Computed values

crystal; space group; case; theory; remark; surface energy σ [J/m^2]
calcium arsenide(10-14) surface; R-3c; -; r2SCAN; -; 0.73
Cu2ZnFeAl3Te8; Cmm2; (114) surface; r2SCAN+rVV10; -; 0.53
Au3CuSeTe(10-14) surface; R3m; -; r2SCAN+rVV10; perhaps lowered by a distortion; 0.51
KNbTe2(10-17) surface; R-3m; -; r2SCAN; perhaps lowered by a distortion; 0.27
Pd2Te; Pnma; (011) surface; r2SCAN; -; 0.46
B2Be3Si(101) surface; P42/nmc; -; r2SCAN; -; 1.74
AlFeIr2(111) surface; Fm-3m; -; r2SCAN; -; 2.70
Li2O; P-6; (11-21) surface; r2SCAN; perhaps lowered by a distortion; 0.74
Ba2FeMnO12Sr2TaW(10-17) surface; R3; -; r2SCAN; -; 1.10
GeMn6Nb6Si3Zn2(20-21) surface; P-6; -; r2SCAN; -; 2.25
N2Ti3(11-26) surface; R-3c; -; r2SCAN; -; 2.46
CrRu3(0001) surface; P63/mmc; -; r2SCAN; -; 2.45
CaCr2S4(101) surface; Pnma; -; r2SCAN; -; 0.93
Hf2Ni9Sn(112) surface; P4/mmm; nonmagnetic calculation; PBEsol; -; 2.32
B6Co6CrMn4V(10-2) surface; Pm; -; r2SCAN; -; 3.15
CsFeMoO5(210) surface; P212121; -; r2SCAN; -; 0.48
Mg3Na2Pb2(001) surface; C2/m; -; r2SCAN; -; 0.20
Rb2HgP; R-3m; (0001) surface; r2SCAN+rVV10; -; 0.20
Ti4Mo2Fe7; R-3m; (11-20) surface; r2SCAN; -; 2.65
Fe2GeRh(110) surface; F-43m; -; r2SCAN; -; 1.70
Nb5O15Sr3(100) surface; P4/mbm; -; r2SCAN; -; 0.97
SiTi5(11-23) surface; R32; -; r2SCAN; -; 2.11
silver indium selenide(10-14) surface; R-3m; -; r2SCAN+rVV10; -; 0.42
LiMoO2(100) surface; I41/amd; -; r2SCAN+U; -; 1.29